Simulation summary

With revPBE, we obtain for a neutral Li antisite on the Al site in lithium tetrabromoaluminate (Cmmm, No. 65) (calculated in a cell of 48 atoms) (remark: doubtful: the moment doesn't fit the electron count, so bands are partly filled on this k-mesh) a M_tot per cell of 1.177 μB and a maximum local spin moment of 0.099 μB.
With DFT (PBE), we obtain for substitutional Co on the Cu site in SrCu2O2 (I41/amd, No. 141) (25% Co substitution) a M_tot per cell of 2 μB and a maximum local spin moment of 1.750 μB.
With PW91, we obtain for substitutional Al on the C site in LiC (Immm, No. 71) (1/16 substitution) a M_tot per cell of 0.995 μB and a maximum local spin moment of 0.124 μB.
With PBEsol+D3(BJ), we obtain for substitutional Ga on the Si site (site 2 of 2) in coesite (silica) (1/8 substitution) a M_tot per cell of 1 μB and a maximum local spin moment of 0.224 μB.
Calculations on substitutional Sb on the Si site (site 2 of 3) in 6H-silicon carbide (P63mc, No. 186) (1/24 substitution) with DFT (PBE) (remark: doubtful) yield a M_tot per cell of 0.370 μB and a maximum local spin moment of 0.014 μB.
Calculations on substitutional vanadium on the Nb site in NbMoSe2Te2 (P-6m2, No. 187) (11.1% V substitution) with PBE+D3(BJ) yield a M_tot per cell of 1.64 μB and a maximum local spin moment of 0.987 μB.
Calculations on a neutral Nb-site vacancy in yttrium niobate (P21, No. 4) (calculated in a cell of 24 atoms) with revPBE yield a M_tot per cell of 1 μB and a maximum local spin moment of 0.622 μB.
Calculations on a neutral Hf-site vacancy in Zn2HfSnO6 (R3, No. 146) (calculated in a cell of 40 atoms) with r2SCAN meta-GGA yield a M_tot per cell of 4 μB and a maximum local spin moment of 0.488 μB.
With DFT (PBE), we obtain for a neutral N-site vacancy (site 8 of 8) in InGaAl2N4 (Cm, No. 8) (calculated in a cell of 32 atoms) (remark: doubtful) a M_tot per cell of 0.100 μB and a maximum local spin moment of 0.005 μB.
Calculations on N substituting for O in BaPbAlTaO6 (I-4m2) (1 in 18) with DFT (PBEsol) (remark: doubtful: the moment doesn't fit the electron count, so bands are partly filled on this k-mesh) yield a M_tot per cell of 0.875 μB and a maximum local spin moment of 0.487 μB.
Calculations on a neutral Sr vacancy in cubic SrTiO3 (Pm-3m) (35-atom cell) with DFT (PBEsol) (remark: doubtful: the moment doesn't fit the electron count, so bands are partly filled on this k-mesh) yield a M_tot per cell of 0.899 μB and a maximum local spin moment of 0.047 μB.
Calculations on substitutional Cd on the Cu site in LiCuBr2 (Pmn21, No. 31) (25% Cd substitution) with DFT (PBEsol) (remark: doubtful) yield a M_tot per cell of 0.439 μB and a maximum local spin moment of 0.117 μB.
Calculations on a neutral In vacancy in InAl3O6 (R3) (40-atom cell) with DFT-LDA yield a M_tot per cell of 3 μB and a maximum local spin moment of 0.515 μB.
With PBEsol+D3(BJ), we obtain for a neutral As antisite on the Al site (site 5 of 6) in Al6PAs5 (Pm, No. 6) (calculated in a cell of 24 atoms) a M_tot per cell of 0.000 μB and a maximum local spin moment of 0.002 μB.
Calculations on substitutional Nb on the Hf site (site 2 of 2) in Hf2GeSiO8 (I-4, No. 82) (1/4 substitution) with revPBE yield a M_tot per cell of 1 μB and a maximum local spin moment of 0.753 μB.
Calculations on substitutional Bi on the Sn site in SrGaSnH (P3m1, No. 156) (1/9 substitution) with PBE+D3 (remark: doubtful) yield a M_tot per cell of 0.144 μB and a maximum local spin moment of 0.016 μB.